DFT results

At the PBEsol on HSE06 geometries level, a C-site vacancy adjacent to substitutional Al on the Si site in beta-SiC (3C polytype, charge 0, spin 1/2, about Cs symmetry, nucleus: Si with 4 C at 1.88 to 1.90 Å, 3.04 Å from the atom with the most spin) (remark: another electronic state than HSE06's) shows a ∫(ρ↑ − ρ↓) dV over the atom's Voronoi cell of 0.010 electrons. At the PBEsol on HSE06 geometries level, Cl in an interstitial position in Si (charge 0, spin 1/2, about C2 symmetry, nucleus: Si with 1 Cl at 2.17 Å and 3 Si at 2.31 to 2.37 Å, with the most spin, mean of 2 alike) (remark: the cell is far too small for this state; sensitive to the k-mesh) shows a ∫(ρ↑ − ρ↓) dV over the atom's Voronoi cell of 0.051 electrons. According to DD-PBE0 on HSE06 geometries, substitutional F on the O site adjacent to substitutional Cl on the O site in monoclinic ZrO2 (charge +1, spin 1/2, on the O site with 3 Zr at a mean 2.09 Å and the O site with 3 Zr at a mean 2.09 Å, about C1 symmetry, nucleus: Zr with 5 O at 2.11 to 2.21 Å, 1 F at 2.30 Å and 1 Cl at 2.45 Å, with the most spin) has a ∫(ρ↑ − ρ↓) dV over the atom's Voronoi cell of 0.455 electrons. At the r2SCAN on HSE06 geometries level, substitutional Cd on the Si site in beta-Si3N4 (P63/m) (charge 0, spin 1, about Cs symmetry, nucleus: Si with 4 N at 1.72 to 1.73 Å, 1.73 Å from the atom with the most spin) shows a ∫(ρ↑ − ρ↓) dV over the atom's Voronoi cell of -0.003 electrons.